Computed values

The (110) surface plane of SiSe$_2$ (I$\bar{4}$2d, no. 122) (d$_{slab}$ = 6.0 Å) was studied in r²SCAN, where its ionization potential equals 6.4 eV. Within HSE06@PBE, the (100) surface plane of monoclinic Ga$_2$O$_3$ (d$_{slab}$ = 17.9 Å) is found to have an ionization potential of 8.3 eV.